Simulation summary

crystal, system, theory, remark, result
bare GaN(10-10), "ordered monolayer of the carboxylic acid C12H22O2 (R-COOH → RCOO* + H*, R = undec-10-enyl, H* on a surface anion), 3.04 molecules per nm², 1 per cell", optB88-vdW on rev-vdW-DF2 geometries, not checked against measurements, energy change per molecule on reaction of the gas with the uncoated surface (negative if energy is released) -4.66 eV
unfunctionalized RuAl(110), "ordered monolayer of the thiol C12H23F3S (R-SH → RS* + ½ H2, R = 12,12,12-trifluorododecyl), surface density 3.19 molecules per nm², 2 in each cell", rev-vdW-DF2, not checked against measurements; r2SCAN+rVV10's magnetism here may be an artefact, energy change per molecule on reaction of the gas with the uncoated surface (negative if energy is released) -3.07 eV; reaction energy per unit area relative to the uncoated surface and gas-phase molecules (negative = favorable) -9.8 eV/nm²; bare-substrate work function 4.95 eV
clean nickel (111) surface, "ordered monolayer of the sulfonic acid C6H6O3S (R-SO3H → RSO3* + ½ H2, R = phenyl), surface density 3.85 molecules per nm², 2 in each cell", r²SCAN+rVV10 on rev-vdW-DF2 geometries, not checked against measurements, energy change per molecule on reaction of the gas with the uncoated surface (negative if energy is released) -1.85 eV; bare-substrate work function 5.01 eV
unfunctionalized TiC(100), "ordered monolayer of the carboxylic acid C13H26O2 (R-COOH → RCOO* + ½ H2, R = dodecyl), surface density 3.57 molecules per nm², 1 in each cell", optB88-vdW on rev-vdW-DF2 geometries, not checked against measurements, energy change per molecule on reaction of the gas with the uncoated surface (negative if energy is released) -2.53 eV
bare Ir(111), "ordered monolayer of the carboxylic acid C12H24O2 (R-COOH → RCOO* + ½ H2, R = undecyl), 4.49 molecules per nm², 2 per cell", optB88-vdW on rev-vdW-DF2 geometries, not checked against measurements; a thicker slab probably binds a little more strongly, energy change per molecule on reaction of the gas with the uncoated surface (negative if energy is released) -2.11 eV
clean platinum (111) surface, "ordered monolayer of the phosphonic acid C7H9O3P (R-PO(OH)2 → RPO3H* + ½ H2, R = benzyl), surface density 4.28 molecules per nm², 2 in each cell", rev-vdW-DF2, not checked against measurements, energy change per molecule on reaction of the gas with the uncoated surface (negative if energy is released) -1.08 eV; reaction energy per unit area relative to the uncoated surface and gas-phase molecules (negative = favorable) -4.6 eV/nm²; bare-substrate work function 5.99 eV
unfunctionalized NiAl(110), "ordered monolayer of the alkyne C10H18 (R-C≡CH → RCC* + ½ H2, R = octyl), surface density 3.46 molecules per nm², 2 in each cell", BEEF-vdW on rev-vdW-DF2 geometries, not checked against measurements, energy change per molecule on reaction of the gas with the uncoated surface (negative if energy is released) -1.09 eV; bare-substrate work function 4.89 eV
clean tantalum (110) surface, "ordered monolayer of the thiol C11H25NS (R-SH → RS* + ½ H2, R = 11-aminoundecyl), surface density 3.72 molecules per nm², 2 in each cell", BEEF-vdW on rev-vdW-DF2 geometries, not checked against measurements, energy change per molecule on reaction of the gas with the uncoated surface (negative if energy is released) -3.31 eV; bare-substrate work function 5.01 eV
bare rutile TiO2(110), "ordered monolayer of the amine C10H6F17N (R-NH2 → RNH2*, R = 1H,1H,2H,2H-perfluorodecyl), surface density 2.09 molecules per nm², 2 in each cell", rev-vdW-DF2, not checked against measurements; sensitive to the slab's thickness, energy change per molecule on reaction of the gas with the uncoated surface (negative if energy is released) -2.03 eV; reaction energy per unit area relative to the uncoated surface and gas-phase molecules (negative = favorable) -4.2 eV/nm²
"bare WC(0001), ending in W", "ordered monolayer of the phosphonic acid C12H27O3P (R-PO(OH)2 → RPO3H* + ½ H2, R = dodecyl), surface density 3.9 molecules per nm², 2 in each cell", optB88-vdW on rev-vdW-DF2 geometries, not checked against measurements, energy change per molecule on reaction of the gas with the uncoated surface (negative if energy is released) -4.14 eV
bare Al(111), "ordered monolayer of the amine C6H7N (R-NH2 → RNH2*, R = phenyl), 3.63 molecules per nm², 1 per cell", BEEF-vdW on rev-vdW-DF2 geometries, not checked against measurements; a thicker slab binds a little more weakly, energy change per molecule on reaction of the gas with the uncoated surface (negative if energy is released) -0.49 eV
clean gold (111) surface, "ordered monolayer of the carboxylic acid C12H24O2 (R-COOH → RCOO* + ½ H2, R = undecyl), surface density 5.49 molecules per nm², 2 in each cell", optB88-vdW on rev-vdW-DF2 geometries, not checked against measurements; without the herringbone reconstruction, energy change per molecule on reaction of the gas with the uncoated surface (negative if energy is released) -1.11 eV
"wurtzite ZnO, clean (10-10) surface", "ordered monolayer of the carboxylic acid C19H38O2 (R-COOH → RCOO* + H*, R = octadecyl, H* on a surface anion), surface density 3.98 molecules per nm², 2 in each cell", optB88-vdW on rev-vdW-DF2 geometries, not checked against measurements, energy change per molecule on reaction of the gas with the uncoated surface (negative if energy is released) -4.25 eV
unfunctionalized AlN(10-10), "ordered monolayer of the amine C8H19N (R-NH2 → RNH2*, R = octyl), surface density 3.24 molecules per nm², 1 in each cell", rev-vdW-DF2, "not checked against measurements; protons moved, so the layer isn't quite the equation's product", energy change per molecule on reaction of the gas with the uncoated surface (negative if energy is released) -3.09 eV; reaction energy per unit area relative to the uncoated surface and gas-phase molecules (negative = favorable) -10.0 eV/nm²
clean ruthenium (0001) surface, "ordered monolayer of the phosphonic acid C18H39O3P (R-PO(OH)2 → RPO3* + H2, R = octadecyl), surface density 3.97 molecules per nm², 1 in each cell", rev-vdW-DF2, not checked against measurements, energy change per molecule on reaction of the gas with the uncoated surface (negative if energy is released) -3.39 eV; reaction energy per unit area relative to the uncoated surface and gas-phase molecules (negative = favorable) -13.5 eV/nm²; bare-substrate work function 5.37 eV